DFT results

PBEsol run on orthorhombic ZrSrO3 in Pnma finished: E_form = -3.42 eV per atom; vs lab value: formation enthalpy = -1767.3 kJ/mol (298 K)
PBEsol+SOC run on Ge5Sn7 in P3m1 (remark: doubtful: it includes the strain energy of another functional's geometry) finished: E_form = 0.09 eV per atom